First-principles data

Within HSE06, polar orthorhombic ZrO2 whose cation sites are 3.12% Gd and 3.12% Sc, with 1.56% of the O sites vacant to compensate (stress-free, one quasi-random Zr30GdScO63 cell, single domain, axis 1 the long one and 3 along the polarization as counted from fluorite) (remark: not checked against measurements) is found to have a d33 of -1.4 pm/V, a d31 of -3.7 pm/V, a d32 of -2.3 pm/V, a d15 of -3.7 pm/V, a d24 of 7.9 pm/V and a d33,f of a substrate-clamped film along the c axis of -3.12 pm/V.
(Zn, Zr)-codoped w-GaN with Zn on 12.5% and Zr on 12.5% of cation sites (stress-free, one quasi-random Ga36Zn6Zr6N48 cell, single domain) was studied in r2SCAN (remark: the same calculation in r2SCAN+rVV10 missed its lab check), where its d33 equals 8.1 pm/V, its d31 equals -3.3 pm/V, its d15 equals -3.2 pm/V and its d33,f of a substrate-clamped film along the c axis equals 5.51 pm/V.
Within r2SCAN, wurtzite Al0.75Sc0.25N doped with Ti (12.5% of cation sites), charge-compensated by cation vacancies (4.17% of cation sites) (stress-free, one quasi-random Al28Sc12Ti6N48 cell, single domain) (remark: the same calculation in r2SCAN+rVV10 missed its lab check; uncertain, as one strain is very soft; functionals disagree widely) is found to have a d33 of 46.4 pm/V.
(Sr, Ti)-codoped w-GaN with Sr on 12.5% and Ti on 12.5% of cation sites (stress-free, one quasi-random Ga36Sr6Ti6N48 cell, single domain) was studied in r2SCAN (remark: the same calculation in r2SCAN+rVV10 missed its lab check), where its d33 equals 4.2 pm/V, its d31 equals -1.8 pm/V, its d15 equals -3.8 pm/V and its d33,f of a substrate-clamped film along the c axis equals 2.97 pm/V.
Al0.67Sc0.33N (wurtzite), Ga content 33.3% of cation sites (stress-free, one quasi-random Sc16Al16Ga16N48 cell, single domain) was studied in LDA (remark: the same calculation in r2SCAN+rVV10 missed its lab check), where its d33 equals 20.1 pm/V, its d31 equals -7.6 pm/V, its d15 equals -3.3 pm/V and its d33,f of a substrate-clamped film along the c axis equals 10.58 pm/V.
polar orthorhombic (Pca21) Hf0.5Zr0.5O2 with Al on 12.5% of the cation sites and W on 6.25% of the cation sites (stress-free, one quasi-random Hf13Zr13Al4W2O64 cell, single domain, axis 1 the long one and 3 along the polarization as counted from fluorite) was studied in LDA (remark: not checked against measurements; uncertain, as one strain is very soft), where its d33 equals -3.9 pm/V, its d31 equals -7.3 pm/V, its d32 equals -2.5 pm/V, its d15 equals -7.8 pm/V and its d24 equals 8.3 pm/V.
Within r2SCAN, polar orthorhombic Hf0.5Zr0.5O2 whose cation sites are 6.25% Gd and 3.12% Ce, with 1.56% of the O sites vacant to compensate (stress-free, one quasi-random Zr15Hf14Gd2CeO63 cell, single domain, axis 1 the long one and 3 along the polarization as counted from fluorite) (remark: not checked against measurements) is found to have a d33 of -1.8 pm/V, a d31 of -2.7 pm/V, a d32 of -2.6 pm/V, a d15 of -2.6 pm/V, a d24 of 8.0 pm/V and a d33,f of a substrate-clamped film along the c axis of -3.44 pm/V.
(Zn, Ti)-codoped w-Al0.75Sc0.25N with Zn on 8.33% and Ti on 8.33% of cation sites (stress-free, one quasi-random Al28Sc12Ti4Zn4N48 cell, single domain) was studied in r2SCAN+rVV10 (remark: this method missed its lab check), where its d33 equals 19.7 pm/V, its d31 equals -7.2 pm/V, its d15 equals -2.5 pm/V and its d33,f of a substrate-clamped film along the c axis equals 11.00 pm/V.
Within PBEsol, wurtzite AlN doped with Si (18.8% of cation sites), charge-compensated by cation vacancies (6.25% of cation sites) (stress-free, one quasi-random Al36Si9N48 cell, single domain) (remark: the same calculation in r2SCAN+rVV10 missed its lab check) is found to have a d33 of 6.6 pm/V, a d31 of -2.7 pm/V, a d15 of -3.1 pm/V and a d33,f of a substrate-clamped film along the c axis of 4.99 pm/V.
Within r2SCAN+rVV10, wurtzite-type GaN with scandium on 41.7% of the cation sites, filling adjoining basal planes sequentially (stress-free, Ga28Sc20N48 cell, single domain) (remark: this method missed its lab check) is found to have a d33 of 6.8 pm/V, a d31 of -3.0 pm/V, a d15 of -5.5 pm/V and a d33,f of a substrate-clamped film along the c axis of 4.15 pm/V.
Within HSE06, AlN (wurtzite), Ga content 33.3% of cation sites (stress-free, one quasi-random Al32Ga16N48 cell, single domain) (remark: the same calculation in r2SCAN+rVV10 missed its lab check) is found to have a d33 of 4.0 pm/V, a d31 of -1.8 pm/V, a d15 of -2.9 pm/V and a d33,f of a substrate-clamped film along the c axis of 3.05 pm/V.
Within LDA, polar orthorhombic Hf0.5Zr0.5O2 with Sn substituting for 12.5% of the cations (stress-free, one quasi-random Hf14Zr14Sn4O64 cell, single domain, axis 1 the long one and 3 along the polarization as counted from fluorite) (remark: not checked against measurements) is found to have a d33 of -3.7 pm/V, a d31 of -3.8 pm/V, a d32 of -1.7 pm/V, a d15 of -3.1 pm/V, a d24 of 6.3 pm/V and a d33,f of a substrate-clamped film along the c axis of -5.29 pm/V.